Computed values

compound & symmetry & method & reflectance (450 nm) [%] & reflectance (550 nm) [%] & reflectance (633 nm) [%] & reflectance (650 nm) [%] \\
\hline
Co2VB4 & Immm & r2SCAN meta-GGA & 45 & 54 & 59 & 58 \\
Sc4GeC2Sb & P-6m2 & r2SCAN meta-GGA & 47 & 53 & 57 & 57 \\
TiCoRuZn & P4mm & r2SCAN meta-GGA & 56 & 53 & 52 & 53 \\
Sn2NiMg & Cmmm & r2SCAN meta-GGA & 60 & 55 & 55 & 55 \\
iron & Fd-3m & r2SCAN meta-GGA & 47 & 59 & 64 & 64 \\
Ir2In3 & Immm & r2SCAN meta-GGA & 34 & 41 & 49 & 51 \\
Hf2ZnIn & P4/mmm & r2SCAN meta-GGA & 46 & 44 & 49 & 50 \\
In5Au6Ca & C2/m & r2SCAN meta-GGA & 72 & 74 & 76 & 77 \\
Sn7Mn8La21C12 & Fm-3m & r2SCAN meta-GGA & 40 & 41 & 46 & 46 \\
CaSnS2F & P4/nmm & r²SCAN+rVV10 & 15 & 16 & 14 & 16 \\
Ca3Y3MgSe8 & R-3m & r²SCAN+rVV10 & 20 & 17 & 14 & 13 \\
YRu2GeSi & I4mm & r2SCAN meta-GGA & 38 & 46 & 47 & 47 \\
InIr4Y5 & P4/mmm & r2SCAN meta-GGA & 40 & 46 & 58 & 58 \\
Cu5Pt6Si & Immm & r2SCAN meta-GGA & 56 & 57 & 59 & 59 \\
Zn2Ga3Al6 & R-3m & r2SCAN meta-GGA & 91 & 90 & 91 & 91 \\
RbI2Br4 & Fddd & r²SCAN+rVV10 & 13 & 14 & 17 & 16 \\
In2Te3 & P-3m1 & r²SCAN+rVV10 & 46 & 45 & 40 & 39 \\
IrRh2Ni & P4mm & r2SCAN meta-GGA & 75 & 79 & 80 & 80 \\
Sn3Ru2Ti3 & P-62m & r2SCAN meta-GGA & 54 & 58 & 57 & 57 \\
ScAg2 & Cmcm & r2SCAN meta-GGA & 44 & 45 & 53 & 55 \\
AlPt2Li & I4/mmm & r2SCAN meta-GGA & 57 & 63 & 67 & 67 \\
ZnY3C & Pnma & r2SCAN meta-GGA & 42 & 47 & 46 & 47 \\
Au7Cu3Pd & P3m1 & r2SCAN meta-GGA & 54 & 59 & 64 & 66 \\
ZrBi2F11 & Ibam & r2SCAN meta-GGA & 5 & 3 & 5 & 6 \\